DFT results

RbTlSe in R3m by HSE → calculated smallest direct gap 2.262 eV
tetragonal HfSnO₄ in I-4m2, no. 119, ε_biax = +1.6% in the (110) plane by GGA-PBEsol → calculated smallest direct gap 3.173 eV
hexagonal SrLiAs in P6₃/mmc, no. 194 by HISS → calculated smallest direct gap 2.249 eV, hole mass (harmonic mean over directions) 0.280 m_e, shear modulus (Hill average) 37.21 GPa, Young's modulus (Hill average) 87.04 GPa, elastic constant C11 103.1 GPa, elastic constant C12 18.68 GPa
monoclinic BaCuScSe₃ in P2₁/m, no. 11 by HSEsol → calculated smallest direct gap 1.155 eV
wurtzite magnesium selenide in P6₃mc, no. 186, uniaxial strain ε = +0.75% along [11-20] by DFT-LDA → calculated smallest direct gap 2.527 eV [measured: unstrained MgSe (zincblende, F-43m): band gap = 4.0 eV]
rhombohedral Y₂Se₃ (yttrium(III) selenide) in R-3c, no. 167, keeping the Sc₂Se₃ lattice by GGA-PBEsol → calculated smallest direct gap 1.747 eV
cubic BNbO₄ in F-43m, no. 216 by GGA-PBEsol → calculated smallest direct gap 4.728 eV
monoclinic Ba₂SrP₂O₆ in C2/m, no. 12, keeping the Ba₂SrB₂O₆ lattice by HSE → calculated smallest direct gap 0.965 eV
tetragonal ScNaTe₂ in P-42₁m, no. 113 by GW (G0W0 from r2SCAN) → calculated smallest direct gap 1.755 eV
rhombohedral AlB₄N₅ in R3m, no. 160 by AM05 → calculated smallest direct gap 3.943 eV
orthorhombic SrO₂ (strontium peroxide) in Cmcm, no. 63, keeping the CaO₂ lattice by MVS → calculated smallest direct gap 3.520 eV
orthorhombic S (sulfur) in Cmme, no. 67, at 1.5 GPa by HSE06+D3 → calculated smallest direct gap 1.601 eV